{"compound": "Cr3Si-type PtMo₃", "method": "PBEsol+SOC", "average DOS within approximately ±0.2 eV of the Fermi level [states/eV per atom]": 0.960}
{"compound": "cobalt platinum nickel silicide CoPt₂NiSi₄", "space_group": "Pm, #6", "system": "sheared by +2.25% between the [001] and [010] axes", "method": "GGA-PBEsol", "average DOS within approximately ±0.2 eV of the Fermi level [states/eV per atom]": 0.260, "E(ε) − E(0) [meV/atom]": 2.426, "σ_shear [GPa]": 2.626}
{"compound": "zirconium carbide Zr₃C", "space_group": "P6₃22, #182", "system": "at the lattice parameters of Zr₃O", "method": "DFT-LDA", "average DOS within approximately ±0.2 eV of the Fermi level [states/eV per atom]": 0.999}
{"compound": "hcp Rh", "space_group": "P63/mmc", "method": "r2SCAN meta-GGA", "average DOS within approximately ±0.2 eV of the Fermi level [states/eV per atom]": 1.613, "mean magnitude of the group velocity on the Fermi surface [10⁵ m/s]": 4.169}